Calculated properties

At the r2SCAN level, the 197Au Mössbauer spectrum of La2AuO4 (space group I4/mmm) shows a QS(Au) of 3.50 mm/s, a gold electric field gradient (V<sub>zz</sub>) of 33.0 ×10²¹ V/m² and a (V<sub>xx</sub> − V<sub>yy</sub>)/V<sub>zz</sub> at the Au site of 0.00.

According to r2SCAN, the 193Ir Mössbauer spectrum of Nd5Ir2 (space group C2/c) has a QS(Ir) of 3.55 mm/s, an iridium electric field gradient (V<sub>zz</sub>) of 21.0 ×10²¹ V/m² and a (V<sub>xx</sub> − V<sub>yy</sub>)/V<sub>zz</sub> at the Ir site of 0.77.

At the r2SCAN level, the 197Au Mössbauer spectrum of CuAuZn (space group I4mm) shows a QS(Au) of -1.03 mm/s, a gold electric field gradient (V<sub>zz</sub>) of -9.76 ×10²¹ V/m² and a (V<sub>xx</sub> − V<sub>yy</sub>)/V<sub>zz</sub> at the Au site of 0.00.

At the r2SCAN level, the 197Au Mössbauer resonance in Cu<sub>3</sub>Au (space group P6<sub>3</sub>/mmc, #194) shows a QS(Au) of 0.40 mm/s, a gold electric field gradient (V<sub>zz</sub>) of 3.79 ×10²¹ V/m² and a (V<sub>xx</sub> − V<sub>yy</sub>)/V<sub>zz</sub> at the Au site of 0.00.

According to r2SCAN+rVV10, the 197Au Mössbauer spectrum of Ba2Pd3AuBi4 (space group P-4m2) has a QS(Au) of -0.06 mm/s.

At the r2SCAN level, the 193Ir Mössbauer resonance in ScFeIr (space group Imma, #74) shows a QS(Ir) of -4.21 mm/s, an iridium electric field gradient (V<sub>zz</sub>) of -26.8 ×10²¹ V/m² and a (V<sub>xx</sub> − V<sub>yy</sub>)/V<sub>zz</sub> at the Ir site of 0.34.

At the r2SCAN level, the 193Ir Mössbauer resonance in Y<sub>2</sub>Zr<sub>3</sub>Ir<sub>2</sub> (space group C2/m, #12) shows a QS(Ir) of -4.31 mm/s, an iridium electric field gradient (V<sub>zz</sub>) of -26.0 ×10²¹ V/m² and a (V<sub>xx</sub> − V<sub>yy</sub>)/V<sub>zz</sub> at the Ir site of 0.68.

At the r2SCAN level, the 197Au Mössbauer resonance in La<sub>2</sub>RhAuZn (space group P2<sub>1</sub>/m, #11) shows a QS(Au) of -2.09 mm/s, a gold electric field gradient (V<sub>zz</sub>) of -17.2 ×10²¹ V/m² and a (V<sub>xx</sub> − V<sub>yy</sub>)/V<sub>zz</sub> at the Au site of 0.96.

At the r2SCAN level, the 193Ir Mössbauer resonance in FeNiIrZn (space group I-4m2, #119) shows a QS(Ir) of 1.22 mm/s, an iridium electric field gradient (V<sub>zz</sub>) of 7.88 ×10²¹ V/m² and a (V<sub>xx</sub> − V<sub>yy</sub>)/V<sub>zz</sub> at the Ir site of 0.00.

According to r2SCAN+rVV10, the 197Au Mössbauer resonance in K<sub>2</sub>AuTaS<sub>4</sub> (space group Fddd, #70) has a QS(Au) of -1.52 mm/s, a gold electric field gradient (V<sub>zz</sub>) of -14.3 ×10²¹ V/m² and a (V<sub>xx</sub> − V<sub>yy</sub>)/V<sub>zz</sub> at the Au site of 0.12.

At the r2SCAN level, the 193Ir Mössbauer resonance in Ti<sub>3</sub>Nb<sub>3</sub>Ir<sub>2</sub> (space group R32, #155) shows a QS(Ir) of -0.18 mm/s, an iridium electric field gradient (V<sub>zz</sub>) of -1.15 ×10²¹ V/m² and a (V<sub>xx</sub> − V<sub>yy</sub>)/V<sub>zz</sub> at the Ir site of 0.00.

At the r2SCAN level, the 193Ir Mössbauer resonance in La<sub>5</sub>Ir<sub>2</sub>AuIn<sub>2</sub> (space group P4/mbm, #127) shows a QS(Ir) of -4.93 mm/s, an iridium electric field gradient (V<sub>zz</sub>) of -31.6 ×10²¹ V/m² and a (V<sub>xx</sub> − V<sub>yy</sub>)/V<sub>zz</sub> at the Ir site of 0.26.

At the r2SCAN level, the 197Au Mössbauer resonance in Sr<sub>3</sub>AuGe<sub>3</sub> (space group C2/m, #12) shows a QS(Au) of 4.55 mm/s, a gold electric field gradient (V<sub>zz</sub>) of 42.8 ×10²¹ V/m² and a (V<sub>xx</sub> − V<sub>yy</sub>)/V<sub>zz</sub> at the Au site of 0.07.

At the r2SCAN level, the 197Au Mössbauer spectrum of CaMg9Au2 (space group I41/amd) shows a QS(Au) of 1.10 mm/s, a gold electric field gradient (V<sub>zz</sub>) of 10.1 ×10²¹ V/m² and a (V<sub>xx</sub> − V<sub>yy</sub>)/V<sub>zz</sub> at the Au site of 0.42.

At the r2SCAN level, the 197Au Mössbauer resonance in La<sub>3</sub>Au<sub>2</sub>In<sub>3</sub> (space group P-62m, #189) shows a QS(Au) of 2.20 mm/s, a gold electric field gradient (V<sub>zz</sub>) of 20.8 ×10²¹ V/m² and a (V<sub>xx</sub> − V<sub>yy</sub>)/V<sub>zz</sub> at the Au site of 0.00.

According to r2SCAN, the 197Au Mössbauer resonance in BaMgPdAu (space group R3m, #160) has a QS(Au) of 2.19 mm/s, a gold electric field gradient (V<sub>zz</sub>) of 20.7 ×10²¹ V/m² and a (V<sub>xx</sub> − V<sub>yy</sub>)/V<sub>zz</sub> at the Au site of 0.00.

At the r2SCAN level, the 193Ir Mössbauer resonance in IrInGe (space group P4/nmm, #129) shows a QS(Ir) of 0.25 mm/s, an iridium electric field gradient (V<sub>zz</sub>) of 1.60 ×10²¹ V/m² and a (V<sub>xx</sub> − V<sub>yy</sub>)/V<sub>zz</sub> at the Ir site of 0.00.

According to r2SCAN, the 197Au Mössbauer resonance in Hf<sub>2</sub>AuAl<sub>2</sub> (space group C2/m, #12) has a QS(Au) of 1.85 mm/s, a gold electric field gradient (V<sub>zz</sub>) of 17.4 ×10²¹ V/m² and a (V<sub>xx</sub> − V<sub>yy</sub>)/V<sub>zz</sub> at the Au site of 0.18.

At the r2SCAN level, the 193Ir Mössbauer spectrum of Ti3NiIr2In2Al (space group Amm2) shows a QS(Ir) of 3.92 mm/s, an iridium electric field gradient (V<sub>zz</sub>) of 24.1 ×10²¹ V/m² and a (V<sub>xx</sub> − V<sub>yy</sub>)/V<sub>zz</sub> at the Ir site of 0.57.

At the r2SCAN level, the 197Au Mössbauer spectrum of Pd6AuZn (space group C2/m) shows a QS(Au) of -0.17 mm/s, a gold electric field gradient (V<sub>zz</sub>) of -1.54 ×10²¹ V/m² and a (V<sub>xx</sub> − V<sub>yy</sub>)/V<sub>zz</sub> at the Au site of 0.61.

According to r2SCAN, the 193Ir Mössbauer resonance in Ni<sub>5</sub>Ir<sub>2</sub>GaSi<sub>2</sub> (space group P4/mbm, #127) has a QS(Ir) of -1.94 mm/s, an iridium electric field gradient (V<sub>zz</sub>) of -11.2 ×10²¹ V/m² and a (V<sub>xx</sub> − V<sub>yy</sub>)/V<sub>zz</sub> at the Ir site of 0.89.

At the r2SCAN level, the 193Ir Mössbauer resonance in Ir<sub>2</sub>HfIn (space group I4/mmm, #139) shows a QS(Ir) of 1.21 mm/s, an iridium electric field gradient (V<sub>zz</sub>) of 7.83 ×10²¹ V/m² and a (V<sub>xx</sub> − V<sub>yy</sub>)/V<sub>zz</sub> at the Ir site of 0.00.

At the r2SCAN level, the 193Ir Mössbauer resonance in CaScHfIr<sub>2</sub> (space group I-4m2, #119) shows a QS(Ir) of -4.02 mm/s, an iridium electric field gradient (V<sub>zz</sub>) of -26.0 ×10²¹ V/m² and a (V<sub>xx</sub> − V<sub>yy</sub>)/V<sub>zz</sub> at the Ir site of 0.06.

According to r2SCAN, the 193Ir Mössbauer resonance in LaGaIrO<sub>6</sub> (space group P-31c, #163) has a QS(Ir) of 0.46 mm/s, an iridium electric field gradient (V<sub>zz</sub>) of 2.89 ×10²¹ V/m² and a (V<sub>xx</sub> − V<sub>yy</sub>)/V<sub>zz</sub> at the Ir site of 0.38.

At the r2SCAN level, the 197Au Mössbauer resonance in Ba<sub>2</sub>MgAu (space group P4/mmm, #123) shows a QS(Au) of -0.77 mm/s, a gold electric field gradient (V<sub>zz</sub>) of -7.26 ×10²¹ V/m² and a (V<sub>xx</sub> − V<sub>yy</sub>)/V<sub>zz</sub> at the Au site of 0.00.

At the r2SCAN+rVV10 level, the 197Au Mössbauer resonance in Sr<sub>8</sub>Au<sub>2</sub>N (space group C2/m, #12) shows a QS(Au) of 1.67 mm/s, a gold electric field gradient (V<sub>zz</sub>) of 15.5 ×10²¹ V/m² and a (V<sub>xx</sub> − V<sub>yy</sub>)/V<sub>zz</sub> at the Au site of 0.26.

According to r2SCAN, the 193Ir Mössbauer resonance in Ag<sub>2</sub>IrO<sub>4</sub> (space group C2/m, #12) has a QS(Ir) of -1.62 mm/s, an iridium electric field gradient (V<sub>zz</sub>) of -10.1 ×10²¹ V/m² and a (V<sub>xx</sub> − V<sub>yy</sub>)/V<sub>zz</sub> at the Ir site of 0.51.

At the r2SCAN level, the 193Ir Mössbauer resonance in SrMgIrGe<sub>2</sub> (space group I-4m2, #119) shows a QS(Ir) of -0.33 mm/s, an iridium electric field gradient (V<sub>zz</sub>) of -2.14 ×10²¹ V/m² and a (V<sub>xx</sub> − V<sub>yy</sub>)/V<sub>zz</sub> at the Ir site of 0.00.

At the r2SCAN level, the 197Au Mössbauer spectrum of Mg3AuGa3Ge2 (space group P-62m) shows a QS(Au) of 0.00 mm/s.

According to r2SCAN, the 193Ir Mössbauer resonance in Ti<sub>6</sub>IrGe<sub>2</sub> (space group P-62m, #189) has a QS(Ir) of 7.38 mm/s, an iridium electric field gradient (V<sub>zz</sub>) of 47.9 ×10²¹ V/m² and a (V<sub>xx</sub> − V<sub>yy</sub>)/V<sub>zz</sub> at the Ir site of 0.00.

According to r2SCAN+rVV10, the 197Au Mössbauer spectrum of AuRhF6 (space group C2/m) has a QS(Au) of 4.40 mm/s, a gold electric field gradient (V<sub>zz</sub>) of 37.1 ×10²¹ V/m² and a (V<sub>xx</sub> − V<sub>yy</sub>)/V<sub>zz</sub> at the Au site of 0.87.

At the r2SCAN+rVV10 level, the 197Au Mössbauer spectrum of Cs2AuBr4 (space group P4/mmm) shows a QS(Au) of 2.23 mm/s, a gold electric field gradient (V<sub>zz</sub>) of 21.1 ×10²¹ V/m² and a (V<sub>xx</sub> − V<sub>yy</sub>)/V<sub>zz</sub> at the Au site of 0.00.